DFT results

Task: estimate the r2SCAN+rVV10 result for trigonal AgAuB2C2 (No. 164) (-1% biaxial strain in the (0001) plane).
Answer: average DOS within approximately ±0.2 eV of the Fermi level 0.219 states/eV per atom

Task: estimate the PW91 result for D022-TiGa3.
Answer: average DOS within approximately ±0.2 eV of the Fermi level 0.378 states/eV per atom and Fermi velocity averaged over the Fermi surface 5.360 10⁵ m/s

Task: estimate the PBEsol result for Sn5Ge3 (P-43m).
Answer: average DOS within approximately ±0.2 eV of the Fermi level 0.064 states/eV per atom

Q: What does optB88-vdW give for trigonal VMoC (No. 156) (+1% biaxial strain in the (11-20) plane)?
A: The average DOS within approximately ±0.2 eV of the Fermi level is 0.518 states/eV per atom and the Fermi velocity averaged over the Fermi surface is 4.371 10⁵ m/s.

Q: What does PBE give for cubic perovskite neodymium aluminate (No. 221)?
A: The average DOS within approximately ±0.2 eV of the Fermi level is 1.377 states/eV per atom, the spin polarization around the Fermi energy is 100 % and the largest on-site spin moment is 2.858 μB.

Q: What does LDA give for tetragonal SrNi2Ge2 (No. 139) (+3% uniaxial strain along [001])?
A: The average DOS within approximately ±0.2 eV of the Fermi level is 0.645 states/eV per atom, the strain energy per atom is 3.018 meV per atom and the uniaxial stress (tension positive) is 1.913 GPa.

Task: estimate the TPSS result for orthorhombic Ag2CuSn (No. 25) (-1% uniaxial strain along [001]).
Answer: average DOS within approximately ±0.2 eV of the Fermi level 0.263 states/eV per atom

Task: estimate the PBE result for orthorhombic In4PbSiP4 (No. 38) (remark: doubtful).
Answer: average DOS within approximately ±0.2 eV of the Fermi level 0.299 states/eV per atom

Task: estimate the PBE result for rhombohedral Hf5CN4 (No. 166) (+0.75% uniaxial strain along [1-100]).
Answer: average DOS within approximately ±0.2 eV of the Fermi level 0.302 states/eV per atom, strain energy per atom 0.726 meV per atom and uniaxial stress (tension positive) 2.696 GPa

Q: What does PBEsol give for monoclinic CuZr (No. 8)?
A: The average DOS within approximately ±0.2 eV of the Fermi level is 0.987 states/eV per atom.

Task: estimate the r²SCAN result for trigonal Ir4CoAl3 (No. 156).
Answer: average DOS within approximately ±0.2 eV of the Fermi level 0.503 states/eV per atom, spin polarization around the Fermi energy 7.63 % and largest on-site spin moment 1.332 μB

Task: estimate the LDA result for cubic AlCu (No. 221).
Answer: average DOS within approximately ±0.2 eV of the Fermi level 0.299 states/eV per atom and Fermi velocity averaged over the Fermi surface 9.117 10⁵ m/s

Task: estimate the LAK result for SnGe (Imm2) (+3.6% uniaxial strain along [010]).
Answer: average DOS within approximately ±0.2 eV of the Fermi level 0.040 states/eV per atom

Task: estimate the optB88-vdW result for Cd3Ti (Fm-3m) (at 8 GPa) (remark: doubtful).
Answer: average DOS within approximately ±0.2 eV of the Fermi level 0.707 states/eV per atom

Q: What does PBEsol give for V2Se5 (I4/mmm) (at 3 GPa)?
A: The average DOS within approximately ±0.2 eV of the Fermi level is 0.702 states/eV per atom.

Q: What does r²SCAN give for ZrSi2 (Cmcm)?
A: The average DOS within approximately ±0.2 eV of the Fermi level is 0.233 states/eV per atom.

Task: estimate the r²SCAN result for tetragonal Pb2HfNbO6 (No. 123).
Answer: average DOS within approximately ±0.2 eV of the Fermi level 0.370 states/eV per atom

Task: estimate the PBE result for monoclinic CoAu2Cu (No. 12) (at 3 GPa).
Answer: average DOS within approximately ±0.2 eV of the Fermi level 0.928 states/eV per atom, spin polarization around the Fermi energy -70.22 % and largest on-site spin moment 1.692 μB

Q: What does LDA give for monoclinic Ni3Sn4 (No. 12)?
A: The average DOS within approximately ±0.2 eV of the Fermi level is 0.407 states/eV per atom.

Task: estimate the PBE result for Mn2SeTe (P-6m2) (remark: doubtful).
Answer: average DOS within approximately ±0.2 eV of the Fermi level 0.079 states/eV per atom

Q: What does LDA give for hexagonal molybdenum mononitride (No. 194)?
A: The average DOS within approximately ±0.2 eV of the Fermi level is 0.376 states/eV per atom.

Q: What does LDA give for rhombohedral TiBiSc2O6 (No. 155) (remark: doubtful)?
A: The average DOS within approximately ±0.2 eV of the Fermi level is 0.412 states/eV per atom and the spin polarization around the Fermi energy is 1.48 %.

Q: What does PBE give for cubic TlBi (No. 221)?
A: The average DOS within approximately ±0.2 eV of the Fermi level is 0.595 states/eV per atom.

Q: What does LDA give for cubic LaIn3 (No. 221)?
A: The average DOS within approximately ±0.2 eV of the Fermi level is 0.532 states/eV per atom and the Fermi velocity averaged over the Fermi surface is 5.838 10⁵ m/s.